Crystal & Space group & Case & Functional & Remark & Result & lab value \\
\hline
cubic BTO & - & uniaxially strained by -2.4% along [111] & PBEsol & - & cell parameter a 3.953 Å; ρ$_{calc}$ 6.273 g/cm³; nearest-neighbor distance averaged over all atoms 2.135 Å; smallest first-neighbour distance of titanium 1.976 Å; longest Ti–X distance (X = first-shell neighbor) 1.976 Å; average Poisson strain 0.545 % & unstrained BaTiO3 (cubic perovskite, Pm-3m): a = 4.009 Å (above 125 C); unstrained BaTiO3 (cubic, Pm-3m): density = 6.017 g/cm³ (above 393 K) \\
Be2BiI & P3m1 & - & r2SCAN+D3(BJ) & without LO-TO splitting & top zone-centre optical mode 561 cm-1 & - \\
Na4Zn4AsP3 & P-43m & - & PBE & without LO-TO splitting & top zone-centre optical mode 297 cm-1 & - \\
GeSiO$_4$ & C222$_1$, No. 20 & under biaxial strain of +1% in the (010) plane, other dimensions fixed & PBEsol & - & lowest zone-center optical phonon frequency (negative if imaginary) 55.20 cm-1 & - \\
AlBAsSb & R3m, No. 160 & biaxial ε$_∥$ = +0.75%, (0001) plane & PBE+D3(BJ) & - & density of states within about 0.2 eV of the Fermi energy 0.178 states/eV per atom; mean Fermi velocity ⟨v$_F$⟩ 3.884 10⁵ m/s; strain-induced change in total energy 0.627 meV per atom; average in-plane stress (tensile positive) 0.752 GPa & - \\
Cd$_2$SSe & P$\bar{4}$m2, No. 115 & biaxial ε$_∥$ = +1.5%, (110) plane & HSE06@PBE & - & theoretical minimum direct band gap 1.418 eV & - \\
ReMoO$_6$ & P4/nmm, No. 129 & - & PBEsol & - & ρ$_{calc}$ 5.814 g/cm³; nearest-neighbor distance averaged over all atoms 1.844 Å; cell parameter a 5.328 Å; c-axis lattice parameter 7.609 Å & - \\
H$_2$MnO$_2$ & - & 2D form & HSE06 & - & theoretical electronic band gap 1.8 eV & - \\
β-Ag2Te & P21/c & - & r²SCAN & - & smallest first-neighbour distance of tellurium 2.868 Å; longest Te–X distance (X = first-shell neighbor) 3.188 Å & - \\
LuYO$_3$ & P3m1, No. 156 & - & PBEsol & - & incompressibility 159 GPa & - \\
C15 CaAl2 & Fd-3m & - & r²SCAN & - & density of states within about 0.2 eV of the Fermi energy 0.404 states/eV per atom & - \\
H$_2$MnFeO$_4$ & Pmc2$_1$, No. 26 & pressurized to 6 GPa & WC & - & theoretical electronic band gap 0.0 eV & - \\
RbH8InN4 & P4/n & +1.5% biaxial strain in the (001) plane, other dimensions held & PBE0@PBE & - & theoretical minimum direct band gap 4.755 eV & - \\
BaGeZr$_2$O$_6$ & Pmm2, No. 25 & - & SevenNet-l3i5 (machine-learned potential) & - & lowest zone-center optical phonon frequency (negative if imaginary) -185.9 cm-1 & - \\
TaP (tantalum phosphide) & P6$_3$mc, No. 186 & - & r²SCAN & - & volume 20 Å³/atom & - \\
CoNiAl$_2$ & Cmmm, No. 65 & biaxial ε$_∥$ = +0.5%, (001) plane & MEAM (force field) & doubtful: it relaxed to a cell whose proportions differ from the given one's by over 8% & volume 12 Å³/atom & - \\
α-sodium hydroxide & - & sheared by +3.6% between the [100] and [010] axes & HSE06@PBE & - & theoretical minimum direct band gap 4.584 eV & - \\
TaPtSe$_4$ & P2/m, No. 10 & pressurized to 6 GPa & rVV10 & - & density of states within about 0.2 eV of the Fermi energy 0.593 states/eV per atom & - \\
NbWTe4 & - & 2D sheet, +2% biaxial strain in its plane & PBE & - & lowest zone-center optical phonon frequency (negative if imaginary) 66.21 cm-1 & - \\
Si$_3$Ge$_5$ & Pmm2, No. 25 & biaxial ε$_∥$ = +0.75%, (100) plane & GFN1-xTB (tight binding) & - & lowest zone-center optical phonon frequency (negative if imaginary) 68.14 cm-1 & - \\
IrPtCoAl3 & P4mm & - & PBEsol & - & E$_f$ -0.8 eV atom⁻¹ & - \\
Mg$_3$H$_4$Se$_5$ & P$\bar{3}$m1, No. 164 & pressurized to 6 GPa & HSE06 & - & theoretical electronic band gap 3.1 eV & - \\
MgCdGa$_2$Al$_2$O$_8$ & Imm2, No. 44 & uniaxially strained by +2% along [100] & r²SCAN & - & volume 11 Å³/atom & - \\
SiC$_4$ & R3m, No. 160 & biaxial ε$_∥$ = +1%, (0001) plane & PBE & - & relative change in the (0001) interplanar spacing -0.177 % & - \\